DFT results

- Au3 H6 Li2 (C2/m): optB88-vdW formation energy 0.02 eV/atom
- Pd3Fe (C2/m): DFT (LDA) computed band gap 0.00 eV; vs expt.: Pd3Fe (Pm-3m): band gap 0 eV (a metal, no gap)